Calculated properties

* Nb(110) on NbB(010) (CrB structure): r2SCAN+rVV10 equilibrium interfacial distance d_0 2.28 Å
* I41/amd YSi2(101) grown on P-3m1 Ce2N2Se(01-11): r2SCAN+rVV10 shortest nearest-neighbor distance across the interface 1.72 Å, potential step due to the interface dipole 0.80 eV
* I-42d ZnSnP2(110) on top of I-42d CuAlSe2(110): r2SCAN+rVV10 with dielectric-dependent hybrid r2SCAN band edges (remark: not checked against measurements) valence band offset (film relative to the substrate) 0.36 eV, conduction band offset (film relative to the substrate) -0.42 eV
* P63/mmc Ta2GaC(0001) grown on F-43m CdS(111)A: r2SCAN+rVV10 (remark: this method failed a lab check: work of separation) ideal work of separation (W_sep) 3.09 J/m²
* BaHf0.75Ge0.25O3/LaAl0.5Y0.5O3 heterostructure, coherently strained to (001)-oriented BaHf0.75Ge0.25O3: a dielectric-dependent hybrid + SOC (remark: this method failed a lab check: barrier for electrons) conduction band offset (second layer relative to the first layer) 1.064 eV
* P63/m Ba4Ta2O9(10-10) on top of F-43m BeS(110): r2SCAN+rVV10 with HSE06 band edges valence band offset (film relative to the substrate) 2.33 eV, conduction band offset (film relative to the substrate) 3.85 eV
* amorphous SiO2/largely crystalline HfO2 stack with an Ca–Pb oxide layer, 50% Ca and 50% Pb: r2SCAN (remark: a learned potential made the glass) threshold voltage shift -0.841 V, increase in stack thickness 2.520 Å, excess energy per cation over the crystalline oxide -0.517 eV
* TiCr2/diamond(111) metal-semiconductor junction: r2SCAN with HSE06 band edges (remark: this method failed its lab check) n-SBH 3.98 eV, p-SBH 1.31 eV
* Ru2Si on BeTe(110): r2SCAN with HSE06 band edges (remark: this method failed a lab check: a barrier's change between two contacts on one III–V crystal; this method failed a lab check: a barrier's change between two nitrides or other such compounds on Si or Ge) n-SBH 1.31 eV, p-SBH 1.10 eV
* Ba0.5Pb0.5TiO3/KTaO3 heterostructure, coherently strained to (001)-oriented NdScO3: a dielectric-dependent hybrid + SOC (remark: this method failed a lab check: barrier for electrons) conduction band offset (second layer relative to the first layer) 0.256 eV
* Cmcm VB(010) contact to I-42d AgGaSe2(101): r2SCAN+rVV10 with HSE06 band edges (remark: this method failed a lab check: a barrier's change between two metals on one substrate) n-SBH 0.24 eV, p-SBH 1.15 eV
* ZnS0.125Se0.875/Zn0.8125Cd0.1875Se heterostructure, coherently strained to (001)-oriented GaAs: HSE06 + SOC conduction band offset (second layer relative to the first layer) -0.208 eV, valence band offset (first layer relative to the second layer) -0.086 eV, calculated bandgap of the first layer 2.362 eV, calculated bandgap of the second layer 2.067 eV